Computed values

With PBEsol, we obtain for A15 Mo₃Os (under biaxial strain of -2.4% in the (001) plane) a mass density of 13.56 g/cc, a ⟨dNN⟩ of 2.506 Å, a shortest Os nearest-neighbour distance of 2.698 Å, a longest center-to-vertex distance in the Os coordination polyhedron of 2.789 Å and a perpendicular strain ε⊥ along the (001) normal of 1.860 %. In experiments on unstrained Mo3Os (Pm-3n), the density is 13.1 g/cm³ (approximate).
With PBE, we obtain for Ta₂ZrCN₂ [Pm] a mass density of 10.99 g/cc, a ⟨dNN⟩ of 2.123 Å, a cell length a of 5.258 Å, a unit cell dimension b of 2.994 Å, a unit-cell parameter c of 5.401 Å and an angle β between the conventional lattice vectors a and c of 118.8 deg.
With PBEsol, we obtain for Fe5Cu4Pt [P4/mmm] a mass density of 10.23 g/cc, a ⟨dNN⟩ of 2.533 Å, a cell length a of 2.564 Å, a unit-cell parameter c of 17.98 Å and an average first-shell bond length around the Cu site of 2.583 Å.
With PBE, we obtain for Li₂TaNbSe₆ [R3] a mass density of 5.511 g/cc, a ⟨dNN⟩ of 2.527 Å, a cell length a of 6.539 Å, a unit-cell parameter c of 18.59 Å and a ⟨dNN⟩ (Se site, 4-fold coordination) of 2.666 Å.
Calculations on HfVB₂ [Pmc2₁] with PBEsol yield a mass density of 9.607 g/cc, a ⟨dNN⟩ of 2.056 Å, a cell length a of 3.060 Å, a unit cell dimension b of 4.690 Å, a unit-cell parameter c of 6.047 Å and a ⟨dNN⟩ (V site, 6-fold coordination) of 2.295 Å.
With PBE, we obtain for ZrVCSn [Pmm2] a mass density of 5.962 g/cc, a ⟨dNN⟩ of 2.229 Å, a cell length a of 3.093 Å, a unit cell dimension b of 3.199 Å, a unit-cell parameter c of 7.681 Å and a ⟨dNN⟩ (Zr site, 2-fold coordination) of 2.880 Å.
Calculations on ZnAl₂HfO₆ [P-3m1] with PBE+D3(BJ) yield a mass density of 5.806 g/cc, a ⟨dNN⟩ of 1.892 Å, a cell length a of 3.131 Å, a unit-cell parameter c of 13.27 Å and a ⟨dNN⟩ (Hf site, 6-fold coordination) of 2.065 Å.
Calculations on InAlO3 [I4/mcm] with PBE yield a mass density of 6.139 g/cc, a ⟨dNN⟩ of 1.957 Å, a cell length a of 5.332 Å, a unit-cell parameter c of 7.222 Å and a ⟨dNN⟩ (In site, 8-fold coordination) of 2.450 Å.